Calculated properties

## rutile GeO2 (space group P42/mnm), +3% shear strain between [001] and [110]
DFT (LDA) results
calculated E_gap: 1.69 eV
experimental value: unstrained GeO2 (rutile, P42/mnm): band gap = 4.68 eV